First-principles data

[r2SCAN+SOC] Al2CuIrW2 (space group F222, no. 22): ΔHf = -0.11 eV/atom
[DFT (PBEsol)] NiMoAlTi (space group Cmm2, no. 35): ΔHf = -0.33 eV/atom
[DFT-LDA] Hf4RhPd (space group P4/mmm): ΔHf = -0.58 eV/atom
[HSE06 hybrid DFT] Na5F4Br (space group I4/m, no. 87): ΔHf = -2.49 eV/atom
[HSE06 hybrid DFT] ZrTa2C2 (space group Immm): ΔHf = -0.84 eV/atom
[DFT (PBEsol)] AgAu3La2 (space group Pmm2, no. 25): ΔHf = -0.66 eV/atom
[HSE06 hybrid DFT] Pt5YAs (space group P4/mmm, no. 123) (remark: doubtful: it includes the strain energy of another functional's geometry): ΔHf = -0.91 eV/atom
[r2SCAN+SOC] La2AuCu (space group Fm-3m): ΔHf = -0.49 eV/atom
[r2SCAN meta-GGA] CuYCaSe3 (space group Cmcm, no. 63): ΔHf = -1.74 eV/atom
[PET-OMAD-S (machine-learned potential)] Si2CN4 (space group Aea2, no. 41): ΔHf = -0.76 eV/atom
[BLYP] BiInSbTe (space group P-1, no. 2) (remark: doubtful: it includes the strain energy of another functional's geometry): ΔHf = 0.00 eV/atom
[r2SCAN meta-GGA] InGa2Zn (space group P4/mmm): ΔHf = 0.20 eV/atom